Computed values

hybrid DFT (HSE06) predicts that the Ti-O pair (Ti(Al)–O(N)) in aluminum nitride (AlN) (defect charge -1, electron spin 3/2, point symmetry ~C1) has a sum of Al atomic spin populations of 0.56 electrons, a sum of N atomic spin populations of 0.41 electrons, a sum of O atomic spin populations of 0.13 electrons and a sum of Ti atomic spin populations of 1.91 electrons.
ωB97M-V//ωB97X-D3(BJ) gives the gas-phase dissociative ionization e⁻ + ScCl2(OSiMe3) → ScCl(OSiMe3) + Cl⁺ + 2 e⁻ (remark: not checked against measurements) a minimum energy thermochemically required for the reaction at 0 K of 18.23 eV.
r2SCAN-D4/SMD//B3LYP-D4 gives Ge–Si bond cleavage in GeH(SiH₃)(OH)-SiH₃ (a cluster model of SiGe) by HF together with H₃O⁺ in aqueous solution (3 additional explicit water molecules, 1 M preassociated etchant, direct pathway without adduct formation) (remark: this method missed its lab check; the change with temperature is unreliable; ωB97M-V's barriers for Ge and SiGe are far above those from measured etch rates) a log₁₀(k_TST/s⁻¹) per bond (80 °C, [preassociated etchant] = 1 M) of -11.1.
TASK on r2SCAN+rVV10 geometries predicts that Sb-substituted 2H-MoS₂ (P63/mmc, 1% of S replaced, N_Sb = 3.7×10²⁰ cm⁻³) (periodically doped bulk layered solid, neutral dopants, cell held at the pristine r2SCAN+rVV10 size and shape, no spin-orbit interaction) (remark: the same calculation in HSE06 missed its lab check; the band edge that is followed isn't the host's outermost in this method) has a calculated doping-induced band gap change between the host-like band edges of -0.046 eV.
DLPNO-CCSD(T)/CBS//B3LYP-D4 plus ωB97M-V/SMD solvation gives the oxidation of the Si-Si linkage in Si(SiH₃)F₂-SiH₃ (a molecular model of silicon) in aqueous media with H₂O₂ as the oxidant (1 further explicit water, etchant at 1 mol/L, an alternative to the lowest path found, one-step oxidation) (remark: this method missed its lab check) an activation free energy at 25 °C (largest rise from the reactants or any earlier minimum) of 105.3 kJ mol⁻¹.
PBEsol on rescaled r2SCAN geometries predicts that the Ru_Rh-O_i pair in rhodium (Rh) (No. 225) (108-atom host supercell) (remark: not checked against measurements) has an Eb of the most stable configuration found (Eb > 0 for attraction) of 0.139 eV.
rev-vdW-DF2 predicts that CH₃CHI* on hfac-precovered Ru(0001) (1.3 hfac/nm²) (1.59 nm² cell, hfac: hexafluoroacetylacetonate) (remark: this method missed its lab check on clean surfaces) has a ΔEf (vs. CH₄(g), HI(g), H₂(g)) of -0.12 eV.
r2SCAN+rVV10 gives a Sn dopant on a Te site (Sn(Te)) in CdMg₃Te₄ (No. 215) (atomically ordered alloy) a shortest Sn–Te bond length, q = +4 of 2.97 Å, an off-center displacement of Sn (charge state +4) of 2.10 Å, a shortest Sn–Cd bond length, q = +2 of 2.83 Å and an off-center displacement of Sn (charge state +2) of 2.00 Å.